Simulation summary

Formula  Space group  Case  Method  Remark  Result
monoclinic hafnia  -  N_O–Ca_Hf center, charge +2, at a 3-fold site of O, C1 symmetry, local vibrational mode: the 2nd highest of 2, an asymmetric O-N-O stretch  RPBE at r²SCAN's lattice  its lab check passed, but had no case like this  harmonic wavenumber 852 cm-1
otherwise H-covered Si(110)  -  loss peak (mostly the Ge-H stretch of GeH bonded to Ge and two Si) in the infrared difference spectrum (after less before, reacting groups only, field normal to the surface, 20 cm-1 line width) of the step GeH3* → GeH* + H2(g) (at two bonded surface atoms (Ge-GeH3 and Ge-H)), 1.3 nm² cell  r²SCAN+rVV10  the product may have lower forms  harmonic wavenumber 2059 cm-1
amorphous SiO2 with 4.1 Si-CH3 per nm²  -  band of the Si-C stretch of CH3 bonded to Si (mixed with the motion of the slab's own bonds; 4 modes per cell), 1.5 nm² supercell  DFT-PBEsol  such values missed their lab check in r2SCAN+rVV10; one small patch, and a learned potential made the glass; less sure, as it couples to atoms that were held  harmonic wavenumber (intensity-weighted mean) 757 cm-1
(0001)-oriented β-Si3N4 with 6.0 NH2 and 6.0 NH surface species per nm²  -  band of the torsion of CH3 bonded to N (mixed with the rock of CH3 bonded to N; the higher in wavenumber of 2 such; 2 modes per cell) at the reacting site after the step N-H* + HfCp(NMe2)3 → N-Hf(C5H5)(NMe2)2* + HNMe2, 1.5 nm² supercell  DFT-PBEsol  such values missed their lab check in r2SCAN+rVV10; the product may have lower forms; less sure, as it couples to atoms that were held  harmonic wavenumber (intensity-weighted mean) 335 cm-1
alpha-aluminum oxide  R-3c  H_i–Zr_Al center, charge -2, C3 symmetry, local vibrational mode: the highest of 2, an asymmetric Al-H-Zr stretch  HSE06 at r²SCAN's lattice  rough, as the stretch pulls hard on its neighbours  harmonic wavenumber 2397 cm-1